DFT results

Sb2S3(100) [Pnma] covered by MgAu(110) [Pm-3m] | r2SCAN+rVV10 (remark: this method failed a lab check: work of separation) | work of separation W_sep: 0.625 J m-2
Fm-3m Pd(100) on Fm-3m SrO(100) | r2SCAN+rVV10 with HSE06 band edges (remark: this method failed a lab check: a barrier's change between two metals on one substrate) | φBn: 2.45 eV | φBp: 2.32 eV